Compound	Symmetry	Case	Functional	Remark	Result
perovskite SrTiO3	-	(111) film clamped to the lattice of SrVO3, space group P-1	HSE06 on r2SCAN+rVV10 geometries	not checked against measurements	computed band gap Eg 3.49 eV
β-Si3N4(0001) surface terminated with 6.0 NH2 and 6.0 NH per nm²	-	band of the Si-N stretch of NH2 bonded to Si (mixed with the motion of the slab's own bonds; 2 modes per cell) at the reacting site before the step N-H* + SiMe3(NMe2) → N-SiMe2(NMe2)* + CH4, 1.5 nm² cell	rev-vdW-DF2	such values missed their lab check in r2SCAN+rVV10	mean harmonic wavenumber weighted by IR intensity 811 1/cm
zinc-blende CuCl	F-43m	-	rev-vdW-DF2	not checked against measurements; has imaginary modes	ΔHf(298 K) from Cu(s) and Cl2(g, 1 bar), harmonic approximation -0.491 eV per atom
an N dangling bond (backed by three Ga) with added H near the interface of SiO2 on the polar faces of GaN	-	1.1 Å into the GaN from interface 2, the N face, (000-1), of GaN against SiO2	r2SCAN	one site in one model; a lower structure may be missing; not checked against measurements	binding energy (positive if bound) relative to interstitial H 4.8 Å into the GaN (Fermi level at the VBM of GaN) 2.50 eV; binding energy (positive if bound) relative to interstitial H 4.8 Å into the GaN (Fermi level at mid-gap of GaN) 3.59 eV; binding energy (positive if bound) relative to interstitial H 4.8 Å into the GaN (Fermi level at the CBM of GaN) 3.31 eV
a-In–Ga–Zn–O with cation ratio In:Ga:Zn = 3:1:1	-	O atom (bonded to 2 In, 1 Ga and 1 Zn; to 2 In and 1 Ga without the defect; 3.25 Å from the defect) at interstitial H (charge -1; as a hydroxyl; nearest metals In at 2.7 Å, In at 2.7 Å, In at 2.9 Å, In at 3.0 Å and Ga at 3.0 Å)	r2SCAN	not checked against measurements; a learned potential made the glass; metals trap two of the electrons, and in HSE06 such forms are almost never as stable as charge +1; without the cell's charged background, about 0.2 eV higher per unit of positive charge; with the core hole its sign may differ	initial-state O 1s core-level binding energy shift relative to the O average in the defect-free film 0.28 eV; change in the atom's initial-state O 1s binding energy on introducing the defect 0.35 eV
clean TiN(100)	-	C atom (bonded to 2 O and C) of intact adsorbed acetic acid, coverage 0.86 per nm²	r2SCAN ΔSCF on r2SCAN+rVV10 geometries	its lab check passed, but had no case like this	carbon 1s electron binding energy below the Fermi level after calibration against a single experimental peak 287.74 eV
antiparallel bilayer HfSe2 sliding from AbC AcB to AbC BaC stacking	-	under a vertical pressure of 4 GPa, sites lettered from the bottom, anions in capitals	r2SCAN+rVV10	this method missed its lab check	shear soliton width (Frenkel-Kontorova model) 2.78 nm
substitutional Cl on Mo sites at the MoSi2(110)/TaN(0001) interface (tetragonal MoSi2, Ta-terminated WC-type TaN)	-	substituting on the most compressed Mo site, one solute atom per 0.71 nm², matched at 4:9 surface cells, rotated by 0.1°, TaN strained by 2.8% and 2.5%	r2SCAN	not checked against measurements; an idealized interface, with no sites tried inside the TaN	E_seg relative to a substitutional site in bulk MoSi2 (negative if bound) -0.48 eV